* (111) face of bare platinum, ordered monolayer of the phosphonic acid C11H25O4P (R-PO(OH)2 → RPO3H* + ½ H2, R = 11-hydroxyundecyl), 5 molecules per nm², 1 per cell: rev-vdW-DF2 (remark: this kind of calculation missed its lab check; includes a rearrangement of the surface) coating thickness t (highest atom of the surface before coating to highest atom of the monolayer, H ignored) 15.8 Å